DFT results

| Crystal | Space group | Theory | Remark | Result |
|---|---|---|---|---|
| Ca2Ru2O7 | Fd-3m | r2SCAN | - | largest atom-resolved magnetic moment 1.37 Bohr magnetons; saturation magnetization 0.00 T; energy of the lowest non-ferromagnetic order relative to the ferromagnetic state -134 meV per magnetic atom |
| Cu32Cd15MnO64 | I-4 | r2SCAN+U | the magnetic order is undecided | largest atom-resolved magnetic moment 4.26 Bohr magnetons; saturation magnetization 0.05 T |
| In<sub>2</sub>Pd<sub>3</sub>Ce | No. 62 | r2SCAN | - | largest atom-resolved magnetic moment 0.94 Bohr magnetons; absolute spin polarisation at the Fermi level 0.00 % |
| Cr2TiO5 | Cmcm | HSE06 | - | largest atom-resolved magnetic moment 2.41 Bohr magnetons; saturation magnetization 0.00 T; energy of the lowest non-ferromagnetic order relative to the ferromagnetic state -1 meV per magnetic atom |